First-principles data

RPBE on rescaled r2SCAN geometries gives an added hydrogen atom in amorphous Ru37Ta37N26 (in one cell, at the highest saddle of the easiest endless path, with nearby atoms Ru 1.68, Ru 1.69, Ta 1.89 Å away, without zero-point energy) (remark: not checked against measurements; for H in metallic glasses such barriers are mostly above the measured ones; a learned potential made the glass) an energy barrier to permeation per permeating atom measured from gas-phase H2 of 0.63 eV and a diffusion activation energy of 0.79 eV.

r²SCAN predicts that an extra F atom in amorphous W36Si14N50 (in one cell, at the highest saddle of the easiest endless path, with nearby atoms Si 1.92, W 2.13, N 2.16 Å away, without zero-point energy) (remark: not checked against measurements; a cell of the glass isn't fully settled; the settled glass's own saddles weren't calculated, which makes the barrier unsure; for H in metallic glasses such barriers are mostly above the measured ones; a learned potential made the glass) has an energy barrier to permeation per permeating atom measured from gas-phase F2 of -0.98 eV and a diffusion activation energy of 3.01 eV.